Relaxed structures from a DFT study of these cases:
- tetrakis(dimethylamido)hafnium adsorbed on a full inhibitor layer of (dimethylamino)trimethylsilane (bound by SiMe3(NMe2) + H* → SiC3H9* + C2H7N; 2.8 per nm²) on wurtzite CoO(0001) with 5.7 bridging OH per nm² (a model of cobalt's native oxide)
- the reaction O-[C3H9Si]* + Hf(NMe2)4 → O-Hf(NMe2)3* + [C3H9Si]NMe2 (Hf(NMe2)4 = tetrakis(dimethylamido)hafnium) at a full inhibitor layer of (dimethylamino)trimethylsilane (bound by SiMe3(NMe2) + H* → SiC3H9* + C2H7N; 2.8 per nm²) on wurtzite CoO(0001) with 5.7 bridging OH per nm² (a model of cobalt's native oxide)
- the reaction O-H* + Hf(NMe2)4 → O-Hf(NMe2)3* + HNMe2 (Hf(NMe2)4 = tetrakis(dimethylamido)hafnium) at a full inhibitor layer of (dimethylamino)trimethylsilane (bound by SiMe3(NMe2) + H* → SiC3H9* + C2H7N; 2.8 per nm²) on wurtzite CoO(0001) with 5.7 bridging OH per nm² (a model of cobalt's native oxide)
- tetrakis(dimethylamido)hafnium adsorbed on a full inhibitor layer of (dimethylamino)trimethylsilane (bound by SiMe3(NMe2) + H* → SiC3H9* + C2H7N; 2.8 per nm²), less one molecule per cell, on wurtzite CoO(0001) with 5.7 bridging OH per nm² (a model of cobalt's native oxide)
- the reaction O-H* + Hf(NMe2)4 → O-Hf(NMe2)3* + HNMe2 (Hf(NMe2)4 = tetrakis(dimethylamido)hafnium) at a full inhibitor layer of (dimethylamino)trimethylsilane (bound by SiMe3(NMe2) + H* → SiC3H9* + C2H7N; 2.8 per nm²), less one molecule per cell, on wurtzite CoO(0001) with 5.7 bridging OH per nm² (a model of cobalt's native oxide)
- the reaction O-[C3H9Si]* + Hf(NMe2)4 → O-Hf(NMe2)3* + [C3H9Si]NMe2 (Hf(NMe2)4 = tetrakis(dimethylamido)hafnium) at a full inhibitor layer of (dimethylamino)trimethylsilane (bound by SiMe3(NMe2) + H* → SiC3H9* + C2H7N; 2.8 per nm²), less one molecule per cell, on wurtzite CoO(0001) with 5.7 bridging OH per nm² (a model of cobalt's native oxide)

They can include metastable forms and reference structures, such as a clean host or a free molecule. Learned potentials proposed many of the starting structures, and made any amorphous part.

A slab (C15Co48H57HfN3O56Si3), relaxed in r2SCAN+rVV10 with the first 40 atoms held:
183
Lattice="12.7368 0 0 -6.3684 11.0304 0 0 0 30" pbc="T T F"
H 1.754 0.906 6
H 8.122 0.905 6.001
H 0.161 3.662 6
H 6.529 3.664 6.001
H -1.429 6.42 6.001
H 4.937 6.42 6
H -3.023 9.176 6.001
H 3.343 9.177 6.001
O 1.616 0.841 6.953
O 7.983 0.842 6.953
O 4.662 0.851 7.036
O 11.029 0.853 7.035
O 0.023 3.599 6.952
O 3.07 3.609 7.035
O 6.391 3.6 6.953
O 9.437 3.61 7.036
O -1.568 6.356 6.953
O 1.477 6.366 7.035
O 4.799 6.357 6.953
O 7.845 6.368 7.035
O -3.161 9.113 6.953
O -0.115 9.124 7.035
O 3.206 9.114 6.953
O 6.253 9.125 7.036
Co -0.131 1.685 7.573
Co 6.237 1.686 7.574
Co -1.722 4.443 7.574
Co 4.645 4.444 7.575
Co -3.314 7.199 7.574
Co 3.053 7.201 7.575
Co -4.906 9.958 7.574
Co 1.461 9.959 7.574
Co 3.227 1.888 7.74
Co 9.595 1.89 7.74
Co 1.635 4.645 7.739
Co 8.002 4.647 7.74
Co 0.044 7.403 7.741
Co 6.411 7.405 7.74
Co -1.549 10.16 7.74
Co 4.818 10.162 7.739
O 6.314 1.811 9.523
O -0.064 1.85 9.515
O -1.653 4.603 9.515
O 4.723 4.572 9.518
O 3.14 7.347 9.514
O -3.249 7.361 9.519
O -4.835 10.128 9.51
O 1.558 10.106 9.509
O 3.223 1.855 9.703
O 9.576 1.876 9.703
O 1.629 4.606 9.702
O 7.983 4.624 9.702
O 0.036 7.365 9.696
O 6.399 7.383 9.699
O -1.561 10.123 9.708
O 4.804 10.144 9.702
Co 1.551 0.946 10.117
Co 7.935 0.919 10.13
Co -0.042 3.699 10.125
Co 6.34 3.667 10.116
Co 4.75 6.428 10.101
Co -1.633 6.455 10.112
Co -3.237 9.213 10.125
Co 3.159 9.196 10.128
Co 4.782 0.929 10.422
Co 11.149 0.952 10.407
Co 3.194 3.683 10.43
Co 9.559 3.71 10.418
Co 1.613 6.445 10.396
Co 7.966 6.457 10.416
Co 0.031 9.204 10.383
Co 6.384 9.222 10.405
O 7.955 0.821 12.048
O 1.518 0.936 12.031
O 6.347 3.572 12.037
O -0.072 3.674 12.049
O 4.758 6.347 12.019
O -1.647 6.444 12.033
O 3.155 9.103 12.048
O -3.286 9.201 12.052
O 4.753 0.889 12.424
O 11.129 0.915 12.392
O 3.188 3.661 12.412
O 9.559 3.695 12.397
O 1.595 6.422 12.374
O 7.949 6.418 12.404
O 0.066 9.182 12.358
O 6.389 9.201 12.375
Co 6.439 1.791 12.727
Co 0.011 1.891 12.746
Co 4.851 4.578 12.721
Co -1.558 4.674 12.749
Co 3.248 7.317 12.737
Co -3.156 7.398 12.734
Co 1.696 10.104 12.822
Co -4.752 10.217 12.798
Co -1.688 10.012 12.909
Co 9.434 1.772 13.028
Co 7.816 4.515 13.038
Co 1.453 4.552 13.024
Co -0.115 7.315 13.025
Co 6.237 7.266 12.999
Co 4.659 10.027 12.977
Co 3.021 1.759 13.096
O 4.62 8.093 14.048
O 7.809 2.592 14.074
O 1.339 2.707 14.088
O -0.245 5.511 14.149
O -1.811 8.266 14.051
O 6.178 5.282 14.196
O 2.993 10.885 14.215
O 2.743 0.023 14.278
H 7.805 8.335 14.6
H -0.837 11.025 14.738
H 5.377 2.402 14.925
H 7.756 2.464 15.025
H 1.237 2.622 15.04
H 4.538 7.977 14.998
H -1.898 8.239 15.01
H 3.886 3.318 15.177
H 5.81 9.98 15.183
H 8.327 6.863 15.435
H -0.873 2.851 15.568
C 4.886 3.124 15.585
H 10.424 3.852 15.644
C 7.835 7.838 15.58
H 2.415 8.41 15.64
H 0.168 9.876 15.644
H 12.104 0.634 15.711
Si 5.852 4.729 15.706
C -0.458 10.778 15.738
Si -0.345 5.29 15.772
Si 3.444 10.674 15.779
H 6.795 7.636 15.87
C 5.324 10.666 15.887
H 6.573 0.579 16.02
H 2.075 4.646 15.969
H 3.923 6.243 16.05
C -1.311 3.718 16.068
H 8.317 4.48 16.084
Hf -3.526 10.551 16.141
H -2.276 6.781 16.304
H 1.762 6.312 16.448
H 9.482 2.009 16.506
C 1.373 5.292 16.501
N -4.222 8.674 16.535
C 2.741 9.064 16.456
H 2.529 2.497 16.613
H 4.767 2.641 16.56
H -0.736 7.623 16.574
C 7.422 4.447 16.709
C 4.768 5.919 16.659
C -1.251 6.661 16.661
N -1.548 10.626 16.668
C 9.255 1.024 16.914
H 5.643 10.363 16.889
H 5.309 6.803 17.004
H 8.189 0.978 17.144
H -1.432 3.479 17.128
H 3.465 8.511 17.06
H 1.872 9.253 17.09
H 7.413 3.479 17.218
H 0.918 2.59 17.356
N 1.885 0.717 17.515
C 1.927 2.156 17.456
H 7.535 5.214 17.479
H 4.349 5.43 17.544
H 1.38 5.002 17.555
H -1.306 6.426 17.729
H -3.747 7.068 17.835
C -4.195 8.07 17.85
H 9.792 0.944 17.865
C -1.075 10.517 18.03
H -0.466 9.614 18.192
H 5.914 0.353 18.311
H 7.527 7.966 18.269
H 2.373 2.602 18.361
H -3.61 8.676 18.547
C 1.091 0.293 18.646
H 0.076 0.723 18.608
H -5.382 10.239 18.678
H -1.915 10.481 18.73
H 1.537 0.619 19.6

A slab (C9Co48H40O56Si3), relaxed in r2SCAN+rVV10 with the first 40 atoms held:
156
Lattice="12.7368 0 0 -6.3684 11.0304 0 0 0 25" pbc="T T F"
H 1.754 0.906 6.001
H 8.122 0.905 6.001
H 0.161 3.662 6
H 6.529 3.664 6.001
H -1.429 6.42 6.001
H 4.937 6.42 6.001
H -3.023 9.176 6.001
H 3.343 9.177 6.001
O 1.616 0.841 6.953
O 7.983 0.842 6.953
O 4.662 0.851 7.036
O 11.029 0.853 7.035
O 0.023 3.599 6.952
O 3.07 3.609 7.035
O 6.391 3.6 6.953
O 9.437 3.61 7.036
O -1.568 6.356 6.953
O 1.477 6.366 7.035
O 4.799 6.357 6.953
O 7.845 6.368 7.035
O -3.161 9.113 6.953
O -0.115 9.124 7.035
O 3.206 9.114 6.953
O 6.253 9.125 7.036
Co -0.131 1.685 7.573
Co 6.237 1.686 7.574
Co -1.722 4.443 7.574
Co 4.645 4.444 7.574
Co -3.314 7.199 7.574
Co 3.053 7.201 7.574
Co -4.906 9.958 7.574
Co 1.461 9.959 7.574
Co 3.227 1.888 7.74
Co 9.595 1.89 7.74
Co 1.635 4.645 7.739
Co 8.002 4.647 7.74
Co 0.044 7.403 7.741
Co 6.411 7.405 7.739
Co -1.549 10.16 7.74
Co 4.818 10.162 7.739
O -0.056 1.827 9.518
O 6.319 1.836 9.516
O -1.635 4.591 9.516
O 4.722 4.583 9.516
O -3.229 7.349 9.515
O 3.13 7.337 9.519
O -4.824 10.107 9.511
O 1.539 10.108 9.515
O 3.217 1.869 9.703
O 9.587 1.863 9.701
O 1.623 4.617 9.706
O 7.986 4.618 9.699
O 0.038 7.378 9.702
O 6.393 7.377 9.702
O -1.562 10.138 9.7
O 4.799 10.14 9.699
Co 1.564 0.927 10.114
Co 7.931 0.928 10.116
Co -0.027 3.676 10.126
Co 6.333 3.684 10.131
Co -1.616 6.442 10.118
Co 4.743 6.429 10.12
Co -3.214 9.201 10.121
Co 3.15 9.192 10.11
Co 4.789 0.942 10.409
Co 11.153 0.939 10.42
Co 3.196 3.699 10.428
Co 9.565 3.7 10.402
Co 1.601 6.448 10.42
Co 7.975 6.455 10.395
Co 0.009 9.214 10.41
Co 6.378 9.221 10.396
O 1.566 0.847 12.032
O 7.935 0.866 12.038
O 4.734 6.343 12.044
O -1.615 6.383 12.042
O -3.226 9.129 12.039
O 3.134 9.103 12.029
O -0.032 3.584 12.05
O 6.321 3.617 12.052
O 4.779 0.909 12.388
O 11.123 0.897 12.41
O 3.188 3.678 12.409
O 9.563 3.682 12.374
O 1.565 6.405 12.411
O 7.962 6.427 12.377
O 0.001 9.188 12.386
O 6.359 9.201 12.369
Co 0.054 1.799 12.745
Co 6.421 1.838 12.744
Co -1.527 4.602 12.717
Co 3.221 7.323 12.729
Co -3.129 7.356 12.737
Co 1.648 10.116 12.72
Co 4.839 4.592 12.812
Co -4.729 10.109 12.752
Co 3.057 1.771 13.034
Co 9.419 1.77 13.034
Co 7.831 4.536 13.02
Co -0.137 7.283 13.047
Co 6.238 7.29 12.952
Co -1.725 10.046 13.038
Co 4.613 10.032 13.03
Co 1.439 4.515 13.05
O 4.589 8.142 14.041
O 1.412 2.6 14.091
O 7.802 2.653 14.055
O -1.771 8.17 14.081
O -3.371 10.905 14.098
O -0.231 5.333 14.192
O 6.213 5.355 14.181
O 2.952 10.833 14.184
H 1.32 2.5 15.041
H 7.688 2.616 15.007
H -1.893 8.093 15.03
H 4.496 8.084 14.994
H -3.49 10.831 15.048
H 2.175 7.996 15.239
H -0.957 2.467 15.287
H 10.273 3.383 15.295
H 8.215 7.311 15.354
H 0.685 8.928 15.406
H 6.739 8.251 15.52
Si -0.555 4.909 15.743
Si 2.633 10.424 15.739
C -1.492 3.278 15.793
Si 6.328 5.762 15.763
H 3.885 6.297 15.83
C 1.695 8.795 15.814
C 7.275 7.383 15.914
H 6.988 0.826 16.018
H -2.586 6.318 16.065
H 1.786 4.163 16.264
H 8.306 4.359 16.374
H 4.891 9.52 16.427
C 4.619 5.88 16.525
H 11.149 0.234 16.611
C 7.909 0.657 16.585
C -1.648 6.165 16.605
H 8.423 1.613 16.716
H 6.786 3.519 16.745
C 7.287 4.491 16.75
C 1.032 4.801 16.731
H -1.14 7.127 16.719
C 4.224 10.33 16.729
H -1.686 2.963 16.823
H 4.261 4.882 16.792
H 1.477 5.795 16.823
H 1.589 8.447 16.847
H 7.531 7.596 16.957
H 4.607 6.483 17.438
H 7.622 0.306 17.581
H -1.906 5.816 17.61
H 0.851 4.427 17.742
H 7.366 4.805 17.795
H 4.014 10.204 17.795

A slab (C17Co48H64HfN4O56Si3), relaxed in r2SCAN+rVV10 with the first 40 atoms held:
193
Lattice="12.7368 0 0 -6.3684 11.0304 0 0 0 30" pbc="T T F"
H 1.754 0.906 6
H 8.122 0.905 6.001
H 0.161 3.662 6
H 6.529 3.664 6.001
H -1.429 6.42 6.001
H 4.937 6.42 6
H -3.023 9.176 6.001
H 3.343 9.177 6.001
O 1.616 0.841 6.953
O 7.983 0.842 6.953
O 4.662 0.851 7.036
O 11.029 0.853 7.035
O 0.023 3.599 6.952
O 3.07 3.609 7.035
O 6.391 3.6 6.953
O 9.437 3.61 7.036
O -1.568 6.356 6.953
O 1.477 6.366 7.035
O 4.799 6.357 6.953
O 7.845 6.368 7.035
O -3.161 9.113 6.953
O -0.115 9.124 7.035
O 3.206 9.114 6.953
O 6.253 9.125 7.036
Co -0.131 1.685 7.573
Co 6.237 1.686 7.574
Co -1.722 4.443 7.574
Co 4.645 4.444 7.575
Co -3.314 7.199 7.574
Co 3.053 7.201 7.575
Co -4.906 9.958 7.574
Co 1.461 9.959 7.574
Co 3.227 1.888 7.74
Co 9.595 1.89 7.74
Co 1.635 4.645 7.739
Co 8.002 4.647 7.74
Co 0.044 7.403 7.741
Co 6.411 7.405 7.74
Co -1.549 10.16 7.74
Co 4.818 10.162 7.739
O 6.355 1.829 9.518
O -0.07 1.883 9.522
O 4.762 4.545 9.492
O -1.637 4.675 9.518
O -3.229 7.328 9.534
O 3.133 7.315 9.519
O -4.814 10.077 9.526
O 1.548 10.076 9.528
O 3.195 1.802 9.673
O 9.553 1.859 9.688
O 1.587 4.583 9.697
O 7.977 4.613 9.685
O 0.028 7.36 9.723
O 6.365 7.399 9.689
O -1.6 10.099 9.707
O 4.76 10.141 9.706
Co 1.522 0.913 10.096
Co 4.746 6.391 10.086
Co 7.934 0.888 10.162
Co -0.093 3.722 10.204
Co 6.351 3.668 10.173
Co -3.235 9.15 10.215
Co 3.138 9.15 10.17
Co 4.803 0.929 10.344
Co 3.206 3.659 10.296
Co 9.587 3.719 10.339
Co -1.639 6.477 10.271
Co 11.14 0.963 10.375
Co 1.605 6.418 10.392
Co 7.944 6.454 10.367
Co -0.002 9.205 10.398
Co 6.356 9.235 10.388
O 1.472 0.869 12.008
O 4.782 6.154 11.977
O 7.991 0.781 12.089
O 6.392 3.635 12.1
O -0.173 3.776 12.146
O 3.153 8.956 12.097
O 3.228 3.594 12.236
O -1.595 6.562 12.215
O -3.225 9.045 12.16
O 4.846 0.997 12.309
O 9.625 3.694 12.28
O 7.838 6.412 12.322
O 11.126 0.961 12.369
O 1.645 6.33 12.395
O 6.288 9.246 12.384
O -0.03 9.267 12.398
Co 0.017 1.928 12.719
Co -4.754 10.134 12.738
Co 6.508 1.842 12.772
Co 1.552 4.431 12.807
Co 3.365 7.162 12.835
Co 6.149 7.303 12.783
Co 1.713 10.047 12.843
Co -1.737 10.147 12.846
Co 3.073 1.763 12.945
Co 9.461 1.832 12.942
Co 4.831 4.446 12.923
Co 7.94 4.516 12.912
Co 0.045 7.361 12.929
Co 4.576 10.097 12.87
Co -1.637 4.766 13.041
Co -3.234 7.286 12.998
O 7.93 2.629 14.043
O 1.439 2.682 13.986
O -3.344 10.985 13.968
O 4.753 7.487 14.245
O 3.103 10.579 14.241
O 5.288 4.73 14.748
H 7.357 5.915 14.652
H 4.865 6.634 14.711
O -1.63 5.374 14.794
H 7.267 8.201 14.803
H 1.315 2.676 14.938
H 8.932 5.02 14.892
O 0.149 7.379 14.887
H -3.325 11.015 14.931
H 7.832 2.618 14.999
N -3.648 7.125 14.993
H 0.14 9.698 14.968
H -1.124 10.915 15.085
H -0.622 2.992 15.235
H 0.689 4.83 15.185
C 8.325 5.89 15.178
H 0.756 8.031 15.247
H -4.052 9.17 15.262
H 5.847 11.007 15.342
C -4.54 8.211 15.396
H 4.528 1.829 15.597
C -0.608 10.108 15.649
H 5.656 9.277 15.669
H 3.08 2.806 15.787
H 2.912 7.93 15.775
Si 3.471 10.348 15.832
H 10.527 3.245 15.9
H 1.774 5.997 15.929
Hf -1.628 6.922 15.986
C 5.339 10.275 15.98
C -1.218 2.861 16.138
C 1.201 5.089 16.11
C 4.055 2.596 16.221
Si 5.197 4.081 16.229
H 8.046 5.75 16.225
N -1.514 9.118 16.175
H 11.455 1.796 16.362
H 1.909 4.305 16.401
H 7.887 8.118 16.446
C 2.767 8.743 16.489
H -0.071 10.642 16.453
H 9.209 1.649 16.572
H 6.851 2.268 16.599
H -2.935 10.662 16.61
H 7.71 3.818 16.706
H 1.707 8.847 16.745
C 6.771 3.309 16.926
C 9.118 0.634 16.951
H 5.682 10.439 17.007
H 8.062 0.436 17.143
H 3.787 5.945 17.122
C -2.385 9.828 17.091
H 3.919 2.161 17.214
N 0.195 5.324 17.165
C 4.694 5.425 17.433
H 3.287 8.456 17.409
H 5.491 6.175 17.492
H -3.127 9.169 17.534
H 1.649 2.404 17.603
Si -0.51 3.727 17.623
H 9.628 0.604 17.92
H 8.444 5.74 17.92
N -2.479 6.842 17.931
H -1.816 10.31 17.905
H 6.688 3.266 18.017
H 1.244 6.915 18.091
C 0.858 2.639 18.316
C 0.918 5.899 18.322
H 4.536 5.036 18.443
H 9.957 4.111 18.538
C 8.993 6.466 18.518
H 0.402 1.689 18.61
H 1.814 5.313 18.561
H -0.812 7.982 18.572
H 8.331 7.339 18.67
C -1.808 3.849 18.95
C -1.735 7.545 18.96
H 1.329 3.058 19.208
H 0.279 5.931 19.2
H 10.84 2.867 19.424
H -2.323 8.37 19.392
H 9.127 6.012 19.513
H -1.571 4.57 19.734
H -1.475 6.885 19.804

A slab (C12Co48H49HfN3O56Si2), relaxed in r2SCAN+rVV10 with the first 40 atoms held:
171
Lattice="12.7368 0 0 -6.3684 11.0304 0 0 0 30" pbc="T T F"
H 1.754 0.906 6
H 8.122 0.905 6.001
H 0.161 3.662 6
H 6.529 3.664 6.001
H -1.429 6.42 6.001
H 4.937 6.42 6
H -3.023 9.176 6.001
H 3.343 9.177 6.001
O 1.616 0.841 6.953
O 7.983 0.842 6.953
O 4.662 0.851 7.036
O 11.029 0.853 7.035
O 0.023 3.599 6.952
O 3.07 3.609 7.035
O 6.391 3.6 6.953
O 9.437 3.61 7.036
O -1.568 6.356 6.953
O 1.477 6.366 7.035
O 4.799 6.357 6.953
O 7.845 6.368 7.035
O -3.161 9.113 6.953
O -0.115 9.124 7.035
O 3.206 9.114 6.953
O 6.253 9.125 7.036
Co -0.131 1.685 7.573
Co 6.237 1.686 7.574
Co -1.722 4.443 7.574
Co 4.645 4.444 7.575
Co -3.314 7.199 7.574
Co 3.053 7.201 7.575
Co -4.906 9.958 7.574
Co 1.461 9.959 7.574
Co 3.227 1.888 7.74
Co 9.595 1.89 7.74
Co 1.635 4.645 7.739
Co 8.002 4.647 7.74
Co 0.044 7.403 7.741
Co 6.411 7.405 7.74
Co -1.549 10.16 7.74
Co 4.818 10.162 7.739
O 6.344 1.848 9.516
O -0.046 1.875 9.506
O 4.711 4.541 9.508
O -1.678 4.686 9.508
O 3.151 7.345 9.51
O -4.792 10.101 9.542
O 1.548 10.089 9.523
O -3.25 7.341 9.552
O 3.188 1.796 9.689
O 9.56 1.861 9.681
O 1.623 4.585 9.68
O 7.937 4.616 9.692
O 0.024 7.351 9.715
O 6.368 7.401 9.69
O -1.613 10.075 9.709
O 4.776 10.15 9.703
Co 7.931 0.909 10.142
Co -0.085 3.737 10.084
Co 4.744 6.395 10.09
Co 1.515 0.922 10.173
Co 6.307 3.68 10.195
Co 3.148 9.175 10.163
Co 4.808 0.907 10.316
Co 9.552 3.715 10.332
Co -1.652 6.485 10.262
Co -3.244 9.15 10.279
Co 11.159 0.979 10.369
Co 3.185 3.641 10.363
Co 1.623 6.421 10.356
Co 7.929 6.452 10.388
Co 0.003 9.2 10.377
Co 6.374 9.242 10.376
O -0.157 3.822 11.984
O 4.808 6.195 11.981
O 7.953 0.829 12.061
O 1.412 0.943 12.107
O 6.281 3.657 12.131
O 3.176 9.03 12.095
O -1.565 6.57 12.216
O -3.221 9.039 12.243
O 4.865 0.923 12.285
O 11.162 1.019 12.335
O 3.131 3.533 12.33
O 9.55 3.664 12.274
O 1.727 6.327 12.329
O 7.835 6.39 12.364
O 0.004 9.235 12.376
O 6.32 9.267 12.368
Co 3.112 1.67 12.826
Co 6.469 1.854 12.769
Co -0.018 2.08 12.823
Co 3.391 7.232 12.818
Co 6.169 7.33 12.815
Co 1.712 10.099 12.793
Co -4.758 10.165 12.782
Co 4.623 10.157 12.837
Co 1.483 4.461 12.89
Co 4.723 4.493 12.938
Co 7.87 4.493 12.915
Co -1.647 4.698 12.886
Co 0.129 7.327 12.851
Co -1.688 10.09 12.931
Co 9.455 1.798 12.991
Co -3.221 7.231 12.997
O -3.367 11.008 14.007
O 7.835 2.65 14.055
O 3.101 10.846 14.132
O 4.765 7.674 14.214
O 0.914 3.101 14.279
O -1.298 5.061 14.682
H 4.785 6.821 14.704
H 0.228 3.603 14.76
O 4.813 4.991 14.762
O 0.501 7.132 14.794
H 9.134 4.801 14.921
H 7.522 5.654 14.883
H 0.247 9.609 14.855
H 2.966 0.151 14.953
H 7.746 2.637 15.011
N -3.478 6.908 15.02
H 7.413 7.969 14.97
H -1.2 10.649 14.953
H 1.071 7.787 15.21
H 4.705 1.988 15.293
C 8.552 5.65 15.296
H -3.874 8.959 15.281
H 12.177 0.694 15.36
H 2.97 2.439 15.364
H 5.824 9.941 15.364
C -4.344 7.998 15.48
C -0.546 9.943 15.531
Hf -1.341 6.711 15.718
Si 3.522 10.785 15.732
C 5.392 10.83 15.838
C 3.932 2.49 15.889
H 3.169 8.365 15.896
N -1.257 8.847 16.114
H 9.578 2.178 16.216
Si 4.369 4.295 16.164
H 2.049 5.162 16.153
H -0.076 10.6 16.285
H 8.419 5.49 16.376
C 2.886 9.217 16.52
C 9.204 1.242 16.642
H 8.11 1.257 16.622
H -4.56 7.927 16.555
H 1.802 9.227 16.67
H 3.83 1.939 16.829
C 2.871 5.162 16.875
H -2.839 10.076 16.881
H 5.727 10.838 16.88
H 6.653 3.815 17.044
H -1.92 4.078 17.042
H 3.089 6.203 17.129
C -2.077 9.342 17.202
C 5.786 4.388 17.389
H 6.114 5.421 17.534
H 3.341 9.063 17.503
N -1.238 5.979 17.611
H 9.506 1.222 17.693
H -2.608 8.526 17.701
H 2.515 4.667 17.784
C -1.532 4.592 17.923
H -1.464 9.85 17.966
H -0.629 4.055 18.254
H 5.497 3.99 18.365
H -0.374 7.678 18.495
H -2.276 4.508 18.729
C -0.652 6.655 18.752
H 0.255 6.136 19.094
H -1.348 6.693 19.604
